MgTaRuIr [F-43m, no. 216] was studied in PBEsol, where its calculated band gap equals 0.0 eV. Mo2VSe5Te [Cm, no. 8] was studied in OFR2, where its density of states within about 0.4 eV of the Fermi level equals 0.296 states/eV per atom, its spin polarisation near the Fermi level equals -15.81 % and its largest spin moment on one atom equals 0.733 μB. Within SOGGA, LiIrSn4 [Fmmm, no. 69] is found to have a density of states within about 0.4 eV of the Fermi level of 0.246 states/eV per atom. Ta10W [C2/m, no. 12] was studied in PBEsol, where its density of states within about 0.4 eV of the Fermi level equals 1.215 states/eV per atom. Within r2SCAN+SOC, Pb_In (next to 4 S) in ordered In3Se1.5S2.5 [R3m, no. 160] (1 in 12) (remark: doubtful: it includes the strain energy of another functional's geometry) is found to have a substitution energy of 0.0 eV. Within HSE06, neutral v_Zn in Y3Zn4Ga4 [C2/m, no. 12] (33-atom cell) is found to have a density of states within about 0.4 eV of the Fermi level of 0.284 states/eV per atom. Within r2SCAN, a thin (100)-oriented layer of V2MoAu (about 9 Å thick (on the ordered crystal's own axes), with Cu for the outermost Au) (remark: doubtful) is found to have a net magnetic moment of 0.4 μB/atom. Within PBEsol, RuCo2CuAl4 [R-3m, no. 166] is found to have a density of states within about 0.4 eV of the Fermi level of 0.556 states/eV per atom. Mo_Ge in inverse Heusler Fe2CoGe (25% Mo) was studied in WC, where its density of states within about 0.4 eV of the Fermi level equals 0.687 states/eV per atom, its spin polarisation near the Fermi level equals -10.34 %, its net spin moment of the cell equals 21.02 μB and its largest spin moment on one atom equals 2.829 μB. Within optB88-vdW, NiAl2Ru2 [P4/m] is found to have a density of states within about 0.4 eV of the Fermi level of 0.654 states/eV per atom. A two-dimensional (2D) nanosheet of Sr2SeBr2 [R-3m, no. 166] (2 layers) was studied in r2SCAN+D3(BJ), where its electron affinity equals 3.1 eV. Within OFR2, PbTa2V2O11 [R-3m] is found to have a volume of 15 Å³/atom. a Hf6ZrTi2(10-10) slab [P6/mmm, no. 191] (16.8 Å film) was studied in PBEsol, where its density of states within about 0.2 eV of the Fermi level equals 1.236 states/eV per atom. Within r2SCAN+D3(BJ), ZrSn3S7Te [P3m1, no. 156] is found to have a density of states within about 0.4 eV of the Fermi level of 0.175 states/eV per atom. Within PBEsol, YRu2GeC [Cmcm, no. 63] is found to have a density of states within about 0.4 eV of the Fermi level of 0.602 states/eV per atom, a shear modulus (Hill average) of 71.65 GPa, a Young's modulus (Hill average) of 190.6 GPa and a Poisson's ratio (Hill average) of 0.330. Cd3Zn2S2Te3 [R3m] was studied in PET-MAD-S 1.6+D3(BJ) (machine-learned potential) (remark: without LO-TO splitting), where its highest zone-center phonon frequency equals 314 cm-1. Within HSE06, neutral v_C in Ti3SnC [Cmcm, no. 63] (30-atom cell) is found to have a density of states within about 0.4 eV of the Fermi level of 0.533 states/eV per atom. A neutral Sr vacancy in SrAgGe3 [I4mm] (25-atom cell, from the pure elements) was studied in r2SCAN, where its formation energy equals 3.0 eV. ZrSnSe4 [P-1, no. 2] was studied in r2SCAN+D3(BJ), where its volume equals 26 Å³/atom. Within HSE06, Zr3Au2Al [Fd-3m, no. 227] is found to have a calculated gap between filled and empty levels of 0.000 eV. Within r2SCAN, Fe substituting for Mo in Nb3Mo2 [I4/mmm] (1 in 10) is found to have a lattice constant a of 3.215 Å, a lattice constant c of 16.18 Å, a mean distance from the doped site to its 8 nearest neighbours of 2.748 Å and a change in volume per atom of -1.127 %. Within vdW-DF3-opt1, Ta_V (next to 2 Ti, 3 V and 9 W) in Ti2V5W5 [P3m1, no. 156] (1 in 15) (remark: doubtful: it includes the strain energy of another functional's geometry) is found to have a substitution energy of 0.1 eV. a hexagonal YH3O3(0001) slab [P6_3/m, no. 176] (8.7 Å film) was studied in HSE12s, where its calculated smallest direct gap equals 5.748 eV. Zn_Cu in Sc3Cu3SiGe2 [P31m, no. 157] (1 in 9) was studied in HSE06, where its substitution energy equals 0.3 eV. Within HISS, a (110) film of HfZr2Ag (about 9 Å thick, with Sc for the outermost Zr) is found to have a density of states within about 0.2 eV of the Fermi level of 0.559 states/eV per atom. Within r2SCAN, a neutral K vacancy (site 1 of 2) in K3CoN6O12 [Fm-3] (44-atom cell, from the pure elements) is found to have a formation energy of 5.6 eV. Hf2Pt3Pd [P4mm, no. 99] was studied in HSE06, where its density of states within about 0.2 eV of the Fermi level equals 0.449 states/eV per atom. Within r2SCAN, a neutral Ca-on-In antisite (site 1 of 2) in CaIn2PbBr6 [R3] (30-atom cell) is found to have a mean outward shift of the defect site's first shell of neighbours of -0.362 Å and a largest shift of a host atom of 0.958 Å. Within PBEsol, a V4Pd(010) slab [Fmmm, no. 69] (4.2 Å film) is found to have a density of states within about 0.2 eV of the Fermi level of 1.185 states/eV per atom. Within LAK, a NaYTl2Cl6(11-20) slab [R-3, no. 148] (11.3 Å film) is found to have an ionization energy of 7.2 eV. Zr2Ir2GaAl [Amm2] was studied in PET-OMAD-S (machine-learned potential), where its volume equals 17 Å³/atom. Within optB88-vdW, a two-dimensional (2D) nanosheet of HfZrTiS6 [Cm, no. 8] (2 layers) is found to have an electron affinity of 5.9 eV.